Calculated properties

- C1 Ge3 Si2 (space group No. 44), pressurized to 10 GPa: SevenNet-0 (machine-learned potential) (remark: doubtful: it relaxed to a cell whose proportions differ from the given one's by over 8%; without LO-TO splitting) highest zone-center phonon frequency 643 cm⁻¹
- silicon tetrachloride (space group No. 15), pressurized to 3 GPa: HSE06+D3(BJ) (remark: without LO-TO splitting) highest zone-center phonon frequency 646 cm⁻¹
- Cd6SeTe5 (space group R3): DFT (PBEsol) (remark: without LO-TO splitting) highest zone-center phonon frequency 170 cm⁻¹
- Hf1 S3 Se5 Sn3 (space group No. 156), +1% strain applied along the [11-20] axis: SevenNet-0+D3(BJ) (machine-learned potential) (remark: without LO-TO splitting) highest zone-center phonon frequency 291 cm⁻¹